Simulation summary

Q: What does r2SCAN give for Ba2 Nd1 O6 Ru1 in Fm-3m (remark: has imaginary modes)?
A: The most imaginary phonon frequency is -79 cm-1 and the highest phonon frequency is 775 cm-1.

Task: estimate the r2SCAN result for Au1 In1 S3 Sn1 in Cmcm (remark: has imaginary modes).
Answer: most imaginary phonon frequency -8 cm-1, highest phonon frequency 350 cm-1 and highest longitudinal phonon frequency at gamma 350 cm-1

Q: What does r2SCAN give for Hg in P6/mmm (remark: has imaginary modes)?
A: The most imaginary phonon frequency is -9 cm-1 and the highest phonon frequency is 73 cm-1.

Task: estimate the r2SCAN result for Eu1 F6 Si1 in R-3m (remark: has imaginary modes).
Answer: most imaginary phonon frequency -18 cm-1, highest phonon frequency 832 cm-1 and highest longitudinal phonon frequency at gamma 829 cm-1